- PtHf₃S₂Se₆ (#10), -0.5% [010] uniaxial strain: PET-OMat-S+D3(BJ) (machine-learned potential) energy relative to the unstrained cell 0.229 meV/atom, uniaxial stress, positive in tension -0.623 GPa
- HgRb₂F₆ (#225), -1.6% [001] uniaxial strain: GGA-PBEsol energy relative to the unstrained cell -0.221 meV/atom, uniaxial stress, positive in tension 0.135 GPa